{"formula": "olivine Mg2GeO4", "xc": "Boltzmann equation in r²SCAN+U", "off-diagonal share of the phonon thermal conductivity at 300 K in an r2SCAN+U BTE calculation [%]": 5.32, "κL,max/κL,min at 300 K from the r²SCAN+U phonon BTE": 1.85, "lowest directional κL at 300 K (r2SCAN+U, phonon BTE) [W m-1 K-1]": 5.31, "mean relative phonon linewidth at 300 K (BTE, r2SCAN+U) [%]": 1.55, "average κ_lat (r2SCAN+U, 300 K) [W m-1 K-1]": 8.06}
{"formula": "orthorhombic HfAsTe", "sg": "Immm", "xc": "r²SCAN+rVV10", "remark": "without scattering by electrons; metallic, and in good metals electrons carry most of the heat; the lattice part leaves out scattering by electrons, so may be too high", "lattice thermal conductivity κa at 300 K from r2SCAN BTE calculations [W m-1 K-1]": 14.56, "b-axis lattice thermal conductivity at 300 K from the Boltzmann transport equation with r2SCAN [W m-1 K-1]": 15.27, "lattice thermal conductivity κL in the c direction at 300 K from the phonon BTE with the r2SCAN functional [W m-1 K-1]": 10.83, "κL (avg., isotopically pure, 300 K, r2SCAN-BTE) [W m-1 K-1]": 14.28, "κL along the highest-κ direction at 300 K (r2SCAN, BTE) [W m-1 K-1]": 15.27}